DFT results

NaMnCl3 (R-3) by PBEsol+DMFT → largest lasting moment of a d shell in the paramagnet 4.865 μB, largest instantaneous moment of a d shell 4.878 μB
Mn6BSi2 (P-62m) by PBEsol+DMFT → largest lasting moment of a d shell in the paramagnet 2.506 μB, largest instantaneous moment of a d shell 2.944 μB
La2MnAu3Ge4 (P-4m2), neutral Ge-on-Au antisite (4-fold site), 30-atom cell by PBEsol+DMFT → largest lasting moment of a d shell in the paramagnet 3.554 μB, largest instantaneous moment of a d shell 3.693 μB
Nb2Mn2FeAl (Cmcm) by PBEsol+DMFT → largest lasting moment of a d shell in the paramagnet 1.406 μB, largest instantaneous moment of a d shell 2.425 μB, mass enhancement of the quasiparticles 2.640
Hf2Zr2VS10 (C2/m) by PBEsol+DMFT → largest lasting moment of a d shell in the paramagnet 1.104 μB, largest instantaneous moment of a d shell 1.860 μB
NbW3Se7Te (P3m1), neutral W monovacancy (site 2 of 3), 48-atom cell by PBEsol+DMFT → largest lasting moment of a d shell in the paramagnet 0.250 μB, largest instantaneous moment of a d shell 1.711 μB
Fe3CoPtNi3 (Pmm2) by PBEsol+DMFT → largest lasting moment of a d shell in the paramagnet 2.504 μB, largest instantaneous moment of a d shell 2.741 μB
RbCuMnTe2 (Imm2) by PBEsol+DMFT → largest lasting moment of a d shell in the paramagnet 4.735 μB, largest instantaneous moment of a d shell 4.763 μB